Computed values

MoIr2Ge3 (No. 26) by DFT-r2SCAN => mean Mo Bader volume 15.0 Å^3, mean Ir Bader volume 18.5 Å^3, mean Ge Bader volume 14.0 Å^3
Ba3Fe2O5Br2 (No. 199) by r2SCAN+U => mean Ba Bader volume 25.9 Å^3, mean Fe Bader volume 10.1 Å^3, mean O Bader volume 17.0 Å^3, mean Br Bader volume 37.0 Å^3
Ra2N2H (No. 15) by DFT-r2SCAN => mean Ra Bader volume 32.7 Å^3, mean N Bader volume 15.5 Å^3, mean H Bader volume 16.9 Å^3
Dy4NiGa12 (No. 229) by DFT-r2SCAN => mean Dy Bader volume 16.5 Å^3, mean Ni Bader volume 15.1 Å^3, mean Ga Bader volume 18.8 Å^3
Ca2Rh2In (Immm) by DFT-r2SCAN => mean Ca Bader volume 14.2 Å^3, mean Rh Bader volume 28.1 Å^3, mean In Bader volume 24.9 Å^3
Ag2HPO4 (silver hydrogen phosphate) (No. 151) by DFT-r2SCAN => mean Ag Bader volume 19.2 Å^3, mean H Bader volume 1.1 Å^3, mean P Bader volume 2.9 Å^3, mean O Bader volume 14.3 Å^3
LiY2Ti2O5S2 (Immm) by DFT-r2SCAN => mean Li Bader volume 3.4 Å^3, mean Y Bader volume 13.1 Å^3, mean Ti Bader volume 7.4 Å^3, mean O Bader volume 14.5 Å^3, mean S Bader volume 24.6 Å^3
Ta2Co3 (No. 43) by DFT-r2SCAN => mean Ta Bader volume 13.6 Å^3, mean Co Bader volume 12.8 Å^3
Li2CuAl2 (No. 166) by DFT-r2SCAN => mean Li Bader volume 3.4 Å^3, mean Cu Bader volume 27.7 Å^3, mean Al Bader volume 17.0 Å^3
Sr(NO3)2 (strontium nitrate) (No. 43) by DFT-r2SCAN => mean Sr Bader volume 16.6 Å^3, mean N Bader volume 6.0 Å^3, mean O Bader volume 15.3 Å^3
CaMgGa3 (Cmcm) by DFT-r2SCAN => mean Ca Bader volume 14.7 Å^3, mean Mg Bader volume 8.1 Å^3, mean Ga Bader volume 28.5 Å^3
W4MoCr (P4/mmm) by DFT-r2SCAN => mean W Bader volume 16.3 Å^3, mean Mo Bader volume 14.7 Å^3, mean Cr Bader volume 11.1 Å^3